r²SCAN+rVV10//rev-vdW-DF2 run on surface reaction C2H5(ads) + O(ads) → C2H4(ads) + OH(ads) on Ru(10-11) (remark: the same calculation in rev-vdW-DF2 missed its lab check; a lower path, on which other bonds change too, may exist) finished: transition-state energy relative to the separately adsorbed reactants = 1.19 eV
optB88-vdW//rev-vdW-DF2 run on the reaction MoO(OH)* + H* → MoO* + H2O* on Mo(111) (remark: the same calculation in rev-vdW-DF2 missed its lab check; the saddle is only one stage's, and another may be higher; DFT didn't follow the whole path) finished: transition-state energy relative to the separately adsorbed reactants = 2.00 eV